Computed values

optB88-vdW//rev-vdW-DF2 gives N2H4(ads) → NH2NH(ads) + H(ads) on Ru(0001) at an O precoverage of 11.8 nm⁻² (A = 1.02 nm²) (remark: not checked against measurements) a surface reaction energy ΔE, each adsorbate in its own cell of 0.23 eV.

r2SCAN+rVV10//rev-vdW-DF2 gives the reaction C2H4* → 2 CH2* on Sc/Si-terminated ScSi(010) (axes c < a < b) (remark: not checked against measurements; the program warned about an electronic state) a surface reaction energy ΔE, each adsorbate in its own cell of 0.82 eV.

RPBE//rev-vdW-DF2 gives AlHI2* → AlI2* + H* on Cu(111) (remark: this method puts whole depositions too far uphill) a surface reaction energy ΔE, each adsorbate in its own cell of -0.18 eV.

RPBE//rev-vdW-DF2 predicts that decomposition of adsorbed CNH to adsorbed NH and adsorbed atomic carbon on Al/Sc-terminated Al3Sc(111) (remark: not checked against measurements; an adsorbed atom has sunk below the surface) has a surface reaction energy ΔE, each adsorbate in its own cell of -1.66 eV.

HSE06-D3(BJ)//r2SCAN+rVV10 gives the reaction O-Hf(NEt2)3* + H2O + H2O → O-Hf(NEt2)2(OH)* + HNEt2 + H2O (co-reactant's ligand exchange; following O-H* + Hf(NEt2)4 → O-Hf(NEt2)3* + HNEt2; the grafted Hf is bonded to one O and one OH of the surface) on hydroxylated α-cristobalite SiO2(101) with 4.9 single silanols per nm² (surface supercell of 1.63 nm²) (remark: not checked against measurements; other bonds change too) a reaction energy ΔE, separated reactants → separated products of -1.26 eV, an energy change from separated reactants to products still adsorbed on the surface of -1.97 eV and a total desorption energy of the two gaseous products of 0.72 eV.

optB88-vdW//rev-vdW-DF2 gives CH3CHCHC(a) → CH2CHCHC(a) + H(a) on the Si-terminated (10-12) face of NbSi2 (remark: not checked against measurements) a surface reaction energy ΔE, each adsorbate in its own cell of 0.21 eV.

rev-vdW-DF2 gives CH3F* → CH3* + F* on Ru/Si-terminated RuSi(110) with the CsCl structure (remark: not checked against measurements) a surface reaction energy ΔE, each adsorbate in its own cell of -1.09 eV.

rev-vdW-DF2 gives the elementary step CHOH* → COH* + H* at the Si/Ti-terminated (0001) surface of Ti5Si3 (remark: not checked against measurements; the program warned about an electronic state) a surface reaction energy ΔE, each adsorbate in its own cell of -0.81 eV.

r2SCAN+rVV10 predicts that the reaction Si-H* + BuSH → Si-SBu* + H2 (BuSH = butanethiol) on 4H-SiC(0001), with one H on each top Si atom (0.98 nm² cell) (remark: not checked against measurements; on the hexagonally stacked one of this polytype's two terraces) has a ΔE, separated reactants → adsorbed products of -0.52 eV, an overall reaction energy, separated reactants to separated products of -0.49 eV and a product desorption energy of 0.04 eV.

r2SCAN+rVV10 predicts that the reaction N-H* + Hf(OtBu)4 → N-Hf(OtBu)3* + tBuOH (Hf(OtBu)4 = tetrakis(tert-butoxo)hafnium) on non-crystalline Si3N4 with 4.3 surface NH2 and 4.3 surface NH per square nanometer (supercell area of 2.33 nm²) (remark: not checked against measurements; its edge-sharing tetrahedra may be unusually reactive; one patch of a glass that a learned potential made; the slab has a lower form) has a ΔE, separated reactants → adsorbed products of -1.31 eV, an overall reaction energy, separated reactants to separated products of -0.61 eV and a product desorption energy of 0.70 eV.

rev-vdW-DF2 gives the elementary step CHCHCHCHC* + * → CHCHC* + C2H2* on Mo(321) (remark: not checked against measurements) a surface reaction energy ΔE, each adsorbate in its own cell of -0.55 eV.

rev-vdW-DF2 gives the Ir(CH2CHCH2)2 + O → Ir(CH2CHCH2)(CH2CHCH) + OH reaction with all species adsorbed on Ir(111) (remark: this method puts whole depositions too far uphill) a surface reaction energy ΔE, each adsorbate in its own cell of -0.08 eV.

r2SCAN+rVV10//rev-vdW-DF2 predicts that the dissociation of Al(Me-amd)(CH3)* into Al(Me-amd)* and CH3* on Al/Ir-terminated IrAl(110) (Me-amd: N,N'-dimethylacetamidinate) (remark: this method puts whole depositions too far uphill) has a surface reaction energy ΔE, each adsorbate in its own cell of -0.22 eV.

RPBE//rev-vdW-DF2 gives the reaction Mo(NH)Cl3* → Mo(HCl)NCl2* on Mo/N-terminated β-Mo2N(001) (remark: this method puts whole depositions too far uphill; the program warned about an electronic state; a bond is so stretched that an adsorbate may be little more than its pieces) a surface reaction energy ΔE, each adsorbate in its own cell of 1.95 eV.

RPBE//rev-vdW-DF2 gives the reaction Ru(chd)(CO)3* → Ru(cyclo[CH2CHCHCHCHCH])(CO)3* + H* on Al-terminated RuAl(100) (chd: 1,3-cyclohexadiene) (remark: this method puts whole depositions too far uphill; an adsorbed state has a lower form, perhaps behind a barrier) a surface reaction energy ΔE, each adsorbate in its own cell of -0.32 eV.

rev-vdW-DF2 gives the reaction Ti(CH3NCH2)(N(CH3)2)* → Ti(N(CH3)2)* + CH3NCH2* on N/Ti-terminated TiN(100) (remark: this method puts whole depositions too far uphill) a surface reaction energy ΔE, each adsorbate in its own cell of 2.12 eV.